Calculations on a Mo_i center in ordered AlSb0.125As0.875 in F-43m, #216 (chemically ordered alloy) with r²SCAN (remark: the spin is unsure; a lower state may be missing) yield a number of singly occupied orbitals in the +2 charge state of 2, a number of singly occupied orbitals in the +1 charge state of 1, a number of singly occupied orbitals in the 0 charge state of 0.0, a local magnetic moment on the Mo atom in charge state +2, within its PAW sphere of 1.41 μB and a local magnetic moment on the Mo atom in charge state +1, within its PAW sphere of 0.70 μB.

With r²SCAN, we obtain for a Ca_Al center in ordered Ga0.75Al0.25P in P-43m, #215 (chemically ordered alloy) a number of singly occupied orbitals in the 0 charge state of 1 and a number of singly occupied orbitals in the -1 charge state of 0.0.